When the gas-phase dissociative ionization e⁻ + AsH(NH2) → AsH + NH2⁺ + 2 e⁻ is calculated with r2SCAN-D4//ωB97X-D3(BJ) (remark: not checked against measurements), the 0 K thermochemical limit for the reaction is 13.74 eV.
When electron-attachment-induced dissociation of gaseous RuI into I⁻ and a neutral ruthenium atom is calculated with ωB97M-V//ωB97X-D3(BJ) (remark: not checked against measurements; an atom's spin-orbit lowering may be too small), the 0 K thermochemical limit for the reaction is -0.20 eV.
We ran r2SCAN-D4//ωB97X-D3(BJ) on the gas-phase dissociative ionization e⁻ + SiCl2(NHMe2) → SiCl2⁺ + HNMe2 + 2 e⁻ (remark: not checked against measurements) and found that its 0 K thermochemical limit for the reaction is 10.55 eV.
When the gas-phase dissociative electron attachment e⁻ + InF2Cl → InFCl⁻ + F is calculated with PBE0-D3(BJ)//ωB97X-D3(BJ) (remark: not checked against measurements), the 0 K thermochemical limit for the reaction is 1.10 eV.
We ran ωB97M-V//ωB97X-D3(BJ) on the gas-phase dissociative electron attachment e⁻ + AlCl2(hfac) → AlCl2 + hfac⁻ (hfac: hexafluoroacetylacetonato) (remark: not checked against measurements) and found that its 0 K thermochemical limit for the reaction is 1.95 eV.
When AsH<sub>2</sub>⁻ formation through loss of neutral SH in DEA to gaseous AsH<sub>2</sub>(SH) is calculated with r2SCAN-D4//ωB97X-D3(BJ) (remark: not checked against measurements), the 0 K thermochemical limit for the reaction is 1.34 eV.
When the gas-phase ion-pair formation e⁻ + EtPO3H2 → CH3CH2P(O)OH⁺ + OH⁻ + e⁻ (parent molecule: ethylphosphonic acid) is calculated with B2GP-PLYP-D3(BJ)//ωB97X-D3(BJ) (remark: not checked against measurements), the 0 K thermochemical limit for the reaction is 10.63 eV.
We ran PBE0-D3(BJ)//ωB97X-D3(BJ) on AsHI⁺ formation from gas-phase AsH<sub>2</sub>I (e⁻ + AsH<sub>2</sub>I → AsHI⁺ + H + 2e⁻) (remark: not checked against measurements) and found that its 0 K thermochemical limit for the reaction is 11.35 eV.
We ran ωB97M-V//ωB97X-D3(BJ) on the gas-phase ion-pair formation e⁻ + SnFI → SnF⁺ + I⁻ + e⁻ (remark: not checked against measurements) and found that its 0 K thermochemical limit for the reaction is 6.99 eV.
When the gas-phase dissociative electron attachment e⁻ + RhF(CO)2 → Rh(CO)2⁻ + F is calculated with B2GP-PLYP-D3(BJ)//ωB97X-D3(BJ) (remark: not checked against measurements), the 0 K thermochemical limit for the reaction is 1.81 eV.
When the gas-phase dissociative ionization e⁻ + YCl3(NCMe) → YCl2(NCMe) + Cl⁺ + 2 e⁻ (NCMe: acetonitrile) is calculated with r2SCAN-D4//ωB97X-D3(BJ) (remark: not checked against measurements), the 0 K thermochemical limit for the reaction is 18.05 eV.
We ran ωB97M-V//ωB97X-D3(BJ) on dissociative ionization of gaseous Rh(CO)(PF<sub>3</sub>) to Rh(CO)⁺ + PF<sub>3</sub> + 2e⁻ by electron impact (remark: not checked against measurements; unsure, as CCSD(T) disagrees) and found that its 0 K thermochemical limit for the reaction is 9.01 eV.
We ran B2GP-PLYP-D3(BJ)//ωB97X-D3(BJ) on the gas-phase dissociative electron attachment e⁻ + BHEt2 → BHEt + C2H5⁻ (remark: not checked against measurements) and found that its 0 K thermochemical limit for the reaction is 4.52 eV.
We ran CCSD(T)//ωB97X-D3(BJ) on WF<sub>2</sub>(NH<sub>2</sub>)⁺ formation from gas-phase WF<sub>3</sub>(NH<sub>2</sub>) (e⁻ + WF<sub>3</sub>(NH<sub>2</sub>) → WF<sub>2</sub>(NH<sub>2</sub>)⁺ + F + 2e⁻) (remark: not checked against measurements; a ground state's spin is unsure) and found that its 0 K thermochemical limit for the reaction is 13.06 eV.
When the gas-phase dissociative ionization e⁻ + Mo(NtBu)2(OH)2 → Mo(NtBu)2(OH)⁺ + OH + 2 e⁻ is calculated with B2GP-PLYP-D3(BJ)//ωB97X-D3(BJ) (remark: not checked against measurements), the 0 K thermochemical limit for the reaction is 11.20 eV.
We ran B2GP-PLYP-D3(BJ)//ωB97X-D3(BJ) on the gas-phase dissociative electron attachment e⁻ + TiCl2(OEt) → TiCl(OEt)⁻ + Cl (remark: not checked against measurements; spin-contaminated) and found that its 0 K thermochemical limit for the reaction is 3.98 eV.